Simulation summary

Crystal	System	Functional	Remark	Result
hydroxylated wurtzite ZnO(0001), with 5.6 bridging OH per nm²	surface O atom (bonded to H and 2 Zn; 0.2 Å above the adsorbate-free surface's top heavy atom) beside the adsorbed product of the step O-GaMe2* + H2O → O-GaMe(OH)* + CH4 (earlier: GaMe3 binds at O-H and loses Me as CH4), coverage 0.92 per nm²	HSE06 ΔSCF on r2SCAN+rVV10 geometries	its lab check passed, but had no case like this; the slab has an unscreened polarization field; the slab's own field lowers the top's lines by roughly 0.2 eV against the substrate's; the product may have lower forms	binding energy Eb of the oxygen 1s level with respect to the vacuum level of the surface without adsorbates (calibrated to one measured line) 534.45 eV; O 1s core-level shift with respect to the substrate line 1.34 eV
hydroxylated hexagonal La2O3(0001), with 10.0 OH per nm²	surface O atom (bonded to 3 La, and to Al of the adsorbate; 0.3 Å below the adsorbate-free surface's top heavy atom; one of 2 alike) beside the adsorbed product of the step O-H* + O-AlEt2* → (O)2AlEt* + C2H6 (earlier: AlEt3 monomer binds at O-H and loses Et as C2H6), coverage 0.83 per nm²	r2SCAN ΔSCF on r2SCAN+rVV10 geometries	its lab check passed, but had no case like this; one of several forms of this termination; the surface is metastable, as it has a lower form; the product may have lower forms; a little less sure, as it converged slowly	binding energy Eb of the oxygen 1s level with respect to the vacuum level of the surface without adsorbates (calibrated to one measured line) 532.54 eV